Compound, Space group, Method, Result
MnSc₂CrO₆, P2₁/c, r2SCAN+U, mean Bader charge (Mn) 1.81 e; mean Bader charge (Sc) 2.10 e; mean Bader charge (Cr) 1.87 e; mean Bader charge (O) -1.31 e
Co2TiGe, P63/mmc, DFT-r2SCAN, mean Bader charge (Co) -0.58 e; mean Bader charge (Ti) 1.44 e; mean Bader charge (Ge) -0.29 e